Computed values

Crystal  Symmetry  System  Functional  Result
ordered Cd0.25Zn0.75S0.75Te0.25  P3m1  -  Stillinger-Weber (force field)  lowest ω_opt(Γ) (< 0 if imaginary) 57.01 1/cm
Hf2Al  I4/mmm  -  DFT-PBEsol  lowest ω_opt(Γ) (< 0 if imaginary) 127.8 1/cm
Cu2HgSnS4  I-42m  -1% uniaxial strain along [110]  DFT-PBEsol  lowest ω_opt(Γ) (< 0 if imaginary) 44.69 1/cm
Ca2Na2SeTeF2  P4mm  -  hybrid DFT (HSE06)  lowest ω_opt(Γ) (< 0 if imaginary) 53.17 1/cm
monoclinic ZnWO4  -  +2% uniaxial deformation along [010], cell otherwise fixed  hybrid DFT (HSE06)  lowest ω_opt(Γ) (< 0 if imaginary) 77.34 1/cm
NiAu2CuSn2  Immm  +2.25% uniaxial strain along [001], other dimensions held  DFT-PBEsol  lowest ω_opt(Γ) (< 0 if imaginary) 49.64 1/cm
KTlI2  R3m  +4.5% uniaxial deformation along [11-20], cell otherwise fixed  DFT (r2SCAN)  lowest ω_opt(Γ) (< 0 if imaginary) 33.30 1/cm; average electronic part of the relative permittivity 3.550; directionally averaged long-wavelength refractive index 1.884
K2CuIrH6  P-3m1  ε_biax = -0.5% in the (0001) plane  hybrid DFT (HSE06)  lowest ω_opt(Γ) (< 0 if imaginary) -29.43 1/cm